DFT results

* NbSr2N3 (C2/c, monoclinic), (001) surface plane, 18.7 Å thick: sX-LDA calculated band-gap energy 2.4 eV
* Hf3PtCu2Zn3 (P-62m), (10-10) surface, 17.7 Å film: HSE calculated band-gap energy 0.0 eV
* SnPd2Ag3 (C2, monoclinic): HSE calculated band-gap energy 0.0 eV
* Hf3Se2 (I4/mmm, tetragonal), 2D sheet, 1 ML: HSE06+D3(BJ) calculated band-gap energy 0.0 eV